Calculations on Cs2H6TeO6Cl2 [P2_1/c] with r2SCAN meta-GGA yield a root-mean-square displacement of Cs along one axis at 298 K of 0.168 Å, a root-mean-square displacement of H along one axis at 298 K of 0.200 Å, a root-mean-square displacement of Te along one axis at 298 K of 0.128 Å, a root-mean-square displacement of Cl along one axis at 298 K of 0.163 Å and a root-mean-square displacement of O along one axis at 298 K of 0.163 Å.